Task: estimate the DFT-HSE06 result for C on B's site next to O on N's site in BN (F-43m) (charge +1, spin 1/2, about C3v symmetry, nucleus: B with 4 N at 1.55 to 1.60 Å, 2.57 Å from the atom with the most spin, mean of 6 alike).
Answer: quadrupole coupling eQVzz/h of ¹¹B 0.59 MHz, field-gradient asymmetry η 0.25, net spin on the atom (in its Voronoi cell) 0.008 electrons, net s spin on the atom (in its PAW sphere) 0.001 electrons and net p spin on the atom (in its PAW sphere) 0.005 electrons

Q: What does DFT-HSE06 give for B on Si's site next to O on N's site in Si2N2O (Cmc21) (charge -1, spin 1/2, about C1 symmetry, nucleus: B with 1 O at 1.44 Å, 2 N at 1.54 Å and 1 Si at 2.27 Å, part of the defect and with the most spin) (remark: this charge is never the stable one)?
A: The quadrupole coupling eQVzz/h of ¹¹B is -0.27 MHz, the field-gradient asymmetry η is 0.66, the net spin on the atom (in its Voronoi cell) is 0.498 electrons, the net s spin on the atom (in its PAW sphere) is 0.035 electrons and the net p spin on the atom (in its PAW sphere) is 0.236 electrons.

Task: estimate the r2SCAN on HSE06 geometries result for a B–Sc defect pair (B(Mg)–Sc(Mg)) in MgO (charge +1, spin 1/2, about Cs symmetry, nucleus: B with 3 O at 1.53 to 1.54 Å and 3 Mg at 2.53 Å, part of the defect and with the most spin).
Answer: quadrupole coupling eQVzz/h of ¹¹B -1.51 MHz and net spin on the atom (in its Voronoi cell) 0.658 electrons